Computed values

Compound & System & Theory & Remark & Bader charge of the reacting C atom at the transition state [e] & Bader charge of the reacting Si atom at the transition state [e] & Bader charge of the reacting Cl atom at the transition state [e] & Bader charge of the reacting H atom at the transition state [e] \\
\hline
low-cristobalite SiO2(101) carrying 4.9 single silanol (≡Si–OH) sites per nm² & etch step (*CH2)SiF3 + HCl(g) → *CH3 + SiClF3(g) (HCl breaking the last Si-C back bond), 1.63 nm² cell & r2SCAN+rVV10 & charges from the smooth valence density & -1.41 & 3.17 & -0.65 & 0.30 \\